C21H14FIO2S (P-1, #2)
functional: r²SCAN+rVV10
mean Bader charge (C): 0.03 e
mean Bader charge (H): 0.07 e
mean Bader charge (O): -1.24 e
mean Bader charge (S): 1.43 e
mean Bader charge (I): 0.08 e
mean Bader charge (F): -0.69 e

orthorhombic BaCl2
functional: HSE06
theoretical least direct gap: 6.29 eV
theoretical band gap with spin-orbit coupling: 6.24 eV

CrNa3O8Sc3 (R-3m, #166)
functional: r²SCAN+U
volume: 12.0 Å³/atom

CaCoIrGe2 (I-4m2)
functional: r2SCAN
formation energy: -0.56 eV/atom

luzonite (AsCu3S4)
functional: r2SCAN
bulk over shear modulus: 2.30
longitudinal sound speed: 5.36 km/s
transverse sound speed: 2.81 km/s
mean sound speed: 3.15 km/s
Debye temperature: 357 K
minimum lattice thermal conductivity: 0.89 W/(m K)
lab value: AsCu3S4 (phase not stated): longitudinal speed of sound = 5.5 km/s (298 K, ultrasound), transverse speed of sound = 3.3 km/s (298 K, ultrasound)

B2Cu2Ni5Si (P4/mbm, #127)
functional: r2SCAN
colour CIELAB (L*): 80
colour CIELAB (a*): 2
colour CIELAB (b*): 9
colour CIELAB (C*): 9

CaMnO3 (I4/mcm)
functional: r²SCAN+U
hole mass (in the ab plane): 3.8 m_e
hole mass (along c): 1.1 m_e

Al4S7Zn (Pmn2_1, #31)
functional: r²SCAN + spin-orbit coupling
valence spin splitting: 0.00 meV
conduction spin splitting: 0.00 meV

Ag3Ba3Mg8 (Immm, #71)
functional: r2SCAN
colour CIELAB (L*): 87
colour CIELAB (a*): 0.00
colour CIELAB (b*): 7
colour CIELAB (C*): 7

LiO3Pa (Pnma, #62)
functional: r²SCAN shifted to the HSE06 gap
refractive index at long wavelengths: 2.22
electronic permittivity: 4.94
refractive index at 589 nm: 2.29
birefringence at long wavelengths: 0.106
birefringence at 589 nm: 0.109
Abbe number: 24

Cr2PtRh6 (C2/m, #12)
functional: r2SCAN
resistivity times mean free path along worst axis: 14.9 ×10⁻¹⁶ Ω m²

η-Fe5Si3
functional: r2SCAN
unscreened plasma energy of free electrons: 1.64 eV
sunlight absorbed by an opaque piece: 48 %
daylight through a 10 nm film: 25 %
mean interband ε2 from 800 to 2500 nm: 32

C4H5CdN2O4P (P21/c)
functional: r²SCAN+rVV10
field gradient Vzz (Cd): 4.47 ×10²¹ V/m²
field gradient's asymmetry (Cd): 0.81
field gradient Vzz (P): 1.74 ×10²¹ V/m²
field gradient's asymmetry (P): 0.45

Ca2GaIr (R3m, #160)
functional: r²SCAN+rVV10
permittivity at 633 nm (ε1): 0.55
permittivity at 633 nm (ε2): 12

Co3GaGe2 (P6/mmm, #191)
functional: r2SCAN
states at the Fermi level per eV per atom of its element (Co 3d): 0.49
states at the Fermi level per eV per atom of its element (Ga 4s): 0.029
states at the Fermi level per eV per atom of its element (Ga 4p): 0.050
states at the Fermi level per eV per atom of its element (Ge 4s): 0.013
states at the Fermi level per eV per atom of its element (Ge 4p): 0.20

Au2LaSi4Y2Zn2 (Immm, #71)
functional: r2SCAN
elastic constant (C11): 192 GPa
elastic constant (C12): 52.4 GPa
elastic constant (C13): 69.7 GPa
elastic constant (C22): 153 GPa
elastic constant (C23): 63.0 GPa
elastic constant (C33): 199 GPa

ClRhS (P3m1, #156)
functional: r²SCAN+rVV10
field gradient Vzz (Cl): 6.09 ×10²¹ V/m²
field gradient's asymmetry (Cl): 0.00
quadrupole coupling size (Cl): 12.0 MHz
highest NQR line (Cl): 6.01 MHz

Al4C4Ce (I4/m, #87)
functional: HSE06
theoretical least direct gap: 1.09 eV
theoretical band gap with spin-orbit coupling: 0.75 eV

Br4CsPdRb (Pmmm, #47)
functional: r²SCAN+rVV10
distance to the next valence band: 0.00 eV

F6Hg2Sn (P-1, #2)
functional: r²SCAN+rVV10
field gradient Vzz (Sn): 10.9 ×10²¹ V/m²
field gradient's asymmetry (Sn): 0.41

O6ScTaTi (P4_2nm, #102)
functional: r2SCAN
shear modulus: 104 GPa
Young's modulus: 269 GPa
Poisson ratio: 0.29
density: 6.02 g/cm³
hydrostatic bulk modulus: 204 GPa
universal anisotropy index: 1.6

Ag4Se8Sn3 (R-3m, #166)
functional: HSE06
theoretical band gap with spin-orbit coupling: 0.00 eV

Ba2Mg3Sr (P4/mmm, #123)
functional: r2SCAN
bulk modulus: 18 GPa

rock-salt NV (Fm-3m, #225)
functional: r2SCAN
mean Bader charge (V): 1.70 e
mean Bader charge (N): -1.70 e

C8H8N6O3 (P-1, #2)
functional: r²SCAN+rVV10
distance to the next valence band: 0.19 eV

AuCuGaTi (F-43m, #216)
functional: r2SCAN
volume: 15.0 Å³/atom

EuO6SnTe (P312, #149)
functional: r2SCAN
resistivity times mean free path along worst axis: 138 ×10⁻¹⁶ Ω m²

BiRb3Te6Tm2 (C2/m, #12)
functional: r²SCAN+rVV10
electron density of states mass: 1.5 m_e
effective density of conduction states at 300 K: 4.6e+19 per cm³
distance to the next conduction band: 0.12 eV
hole mass: 1.6 m_e
hole density of states mass: 4.0 m_e
effective density of valence states at 300 K: 2e+20 per cm³

LiErP4O12 (C2/c)
functional: r2SCAN
field gradient Vzz (Li): -0.181 ×10²¹ V/m²
field gradient's asymmetry (Li): 0.31
quadrupole coupling size (Li): 0.175 MHz
highest NQR line (Li): 0.089 MHz

Ba2TeSe2 (I4/mmm)
functional: r²SCAN+rVV10
theoretical least direct gap slope with log volume: 1.23 eV
hydrostatic bulk modulus: 33.8 GPa

TlMnHfS3 (Cmcm)
functional: r2SCAN
field gradient Vzz (Hf): 4.23 ×10²¹ V/m²
field gradient's asymmetry (Hf): 0.93
quadrupole coupling size (Hf): 345 MHz
highest NQR line (Hf): 67.1 MHz

Ga3Pt12Si (P4/mmm, #123)
functional: r2SCAN
mean Bader charge (Pt): -0.33 e
mean Bader charge (Ga): 0.98 e
mean Bader charge (Si): 1.03 e